First-principles data

Y₄Ni₃RuSi₄ (space group No. 115) / DFT (r2SCAN) / states at the Fermi level per eV per atom of its element (Y 4d): 0.77 / states at the Fermi level per eV per atom of its element (Ni 3d): 0.65 / states at the Fermi level per eV per atom of its element (Ru 4d): 0.52 / states at the Fermi level per eV per atom of its element (Si 3p): 0.39
Ni2FeNbO6 (space group R3) / r2SCAN+U / shear modulus: 76.8 GPa / Young's modulus: 203 GPa / Poisson ratio: 0.32 / density: 5.75 g/cm³ / hydrostatic bulk modulus: 192 GPa / universal anisotropy index: 0.09